First-principles data

Task: estimate the B3LYP-D4/C-PCM with no outer waters result for [CrCl6]3- in aqueous media (geometry: octahedral, multiplicity: 4).
Answer: highest harmonic frequency 264 cm-1

Q: What does HSE06-D3(BJ) give for the band of the O-H stretch of hydrogen-bonded OH bonded to two Al (the 2nd highest in wavenumber of 3 such; one mode per cell) at the reacting site after the step O-H* + SiMe3Cl → O-SiMe3* + HCl on hydroxylated α-Al2O3(0001) with a bridging OH density of 15.3 nm⁻² (cell area 1.4 nm²) (remark: the product may have lower forms)?
A: The average length of the stretching bonds is 0.957 Å.

Task: estimate the rev-vdW-DF2//r²SCAN+rVV10 result for tricarbonyl(2,3-dimethylbutadiene)ruthenium adsorbed on a full inhibitor layer of 3-hexyne (bound by hexyne → C6H9* + ½ H2; 3.2 per nm²) on bare Ru(0001) slab (1.57 nm² supercell) (remark: not checked against measurements).
Answer: molecular adsorption energy (negative if bound) -0.37 eV

Task: estimate the HSE06 hybrid DFT result for Cl on O's site in amorphous InGaZnO4 of low density (5.53 g/cm³) (mean over sites, Fermi level at the conduction band minimum, against ½Cl2 and ½O2) (remark: a learned potential made the glass; not checked against measurements).
Answer: E_f (q = +1) 1.59 eV

Q: What does r2SCAN meta-GGA give for an extra H atom in amorphous Ti60Ni40 (in one cell, at the most stable site, with nearby atoms Ti 1.88, Ti 1.90, Ti 1.92, Ti 1.93 Å away) (remark: a learned potential made the glass)?
A: The net Bader charge of the hydrogen atom is -0.83 e, the approximate partial volume of H is 2.2 Å³, the change in the cell's magnetic moment on adding H is 0.15 μB and the maximum atomic displacement in the host (occurring for Ti) is 0.08 Å.

Task: estimate the r2SCAN meta-GGA result for a Ti substitutional on W in WN (space group Pm-3m).
Answer: Ti Bader charge 1.70 e, atomic magnetic moment of titanium 0.0 Bohr magnetons, defect relaxation volume -0.6 Å³ and minimum Ti-N distance 2.06 Å

Q: What does ωB97X-D3(BJ) give for gaseous P(OMe)2⁻ (singlet, anion of: dimethoxophosphorus)?
A: The Hirshfeld atomic charge of P is -0.32 e and the Hirshfeld partial charge of each methoxide ligand is -0.34 e.

Task: estimate the transition-state theory on rev-vdW-DF2//r²SCAN+rVV10 result for the reaction Hf(MeCp)2Me(OMe) → Hf(MeCp)2(OMe)* + Me* (Hf(MeCp)2Me(OMe) = methoxo(methyl)bis(methylcyclopentadienyl)hafnium) at a full inhibitor layer of acetic acid (bound by AcOH → C2H3O2* + ½ H2; 6.7 per nm²), less one molecule per cell, on bare Cu(111) (1.48 nm² cell, gas at 10 Pa) (remark: not checked against measurements; an unconfirmed saddle; the inhibitors move aside, over an unknown barrier; with estimated vibrations).
Answer: log10 of the surface reaction rate constant relative to the adsorbed state, k in s⁻¹, T = 250 °C -2.5

Q: What does r2SCAN meta-GGA give for oxygen vacancy near the a-HfO2/a-Al2O3 interface (depth 3.0 Å in a-HfO2 from interface 2, site with 2 Hf bonds, Fermi level at the a-HfO2 valence-band maximum, referenced to O2 molecules) (remark: one site in one model; not checked against measurements)?
A: The E_f (q = +1) is 3.48 eV and the E_f (q = 0) is 6.96 eV.

Q: What does scalar-relativistic r²SCAN give for an isolated system of one neutral tellurium atom and one neutral lead atom (lowest state found, a positive value means Pb is the positive end of the dipole)?
A: The dipole moment with the atoms 0.9 Å apart is -0.39 D, the dipole moment with the atoms 1 Å apart is -0.92 D, the dipole moment with the atoms 1.1 Å apart is -1.19 D, the dipole moment with the atoms 1.2 Å apart is -1.20 D, the dipole moment with the atoms 1.3 Å apart is -1.10 D and the dipole moment with the atoms 1.4 Å apart is -0.98 D.

Q: What does a collision-limit estimate on ωB97M-V//PBE0-D3(BJ) give for the gas-phase reaction CoCl2(SMe2) → CoCl2 + Me2S (remark: not checked against measurements)?
A: The log10 of the upper limit to the high-pressure-limit rate constant (s⁻¹) at 200 °C is 6.8, the log10 of the upper limit to the high-pressure-limit rate constant (s⁻¹) at 300 °C is 8.5 and the log10 of the upper limit to the high-pressure-limit rate constant (s⁻¹) at 400 °C is 9.7.

Task: estimate the rev-vdW-DF2//r²SCAN+rVV10 result for the reaction NH3(g) + CH3* → NH2* + CH4(g) (exchange with a surface group; the molecule's H atom bonds to the surface group's C atom, and the rest of the molecule stays on the surface) at a surface Ga atom on otherwise clean Al0.5Ga0.5N(10-10) surface (co-adsorbed H on an adjacent N, slab supercell with 1.27 nm² surface area per side) (remark: not checked against measurements; one random arrangement of the alloy).
Answer: adsorption energy before reaction (negative if bound) -1.46 eV, energy change on going from the separated reactants to the separated products -0.42 eV, reaction energy excluding product desorption (separated reactants to adsorbed products) -0.62 eV and desorption energy of the gaseous product 0.21 eV

Q: What does HSE06 on r²SCAN geometries give for an O atom (bonded to 3 In; 3.06 Å from the defect) at an O vacancy holding one H (charge -1; as H on metal; the missing O was bonded to 4 In; nearest metals In at 2.2 Å, In at 2.2 Å, In at 2.2 Å, In at 2.3 Å and In at 3.6 Å) in amorphous phase of In-Ga-Zn-O with 10:1:1 cation stoichiometry (remark: such values missed their lab check; a learned potential made the glass; it may ionize in a larger cell; metals trap two of the electrons, and in HSE06 such forms are almost never as stable as charge +1)?
A: The electric quadrupole coupling constant C_Q of the O-17 nucleus is 4.95 MHz.

Task: estimate the HSE06 on r²SCAN+rVV10 geometries result for 2H-MoSe2 (P63/mmc) with As on 6.25% of the Se sites (2.0×10²¹ cm⁻³) (bulk layered crystal, periodic array of neutral dopants, at the undoped r2SCAN+rVV10 lattice, no spin-orbit coupling) (remark: this method missed its lab check).
Answer: computed Δ(EC − EV) of the pristine host with the same density p of jellium-compensated holes -0.051 eV

Task: estimate the r²SCAN-D4//ωB97X-D3(BJ) result for e + ZnClI → Cl + ZnI+ + 2e (dissociative ionization, gas phase) (remark: not checked against measurements).
Answer: thermochemical threshold at 0 K 12.79 eV

Q: What does ωB97X-D3(BJ) give for the abstraction TaCl5(g) + SiH3(g) → TaCl4(g) + SiH3Cl(g)?
A: The Ta Hirshfeld charge (first product) is 0.54 e, the Si-Cl distance (new bond, second product) is 2.05 Å, the Si–Cl Mayer bond order in the second product (new bond) is 1.13 and the Si Hirshfeld charge (product 2) is 0.34 e.